Simulation summary

Within r²SCAN, AgPdO2 (P2/m) is found to have an average volume per atom of 13.2 Å³ per atom.